DFT results

Sc2AlGaO6 (scandium aluminum gallium oxide) (space group R3, #146) by SevenNet-0 (machine-learned potential) → volume 10.6 Å³ per atom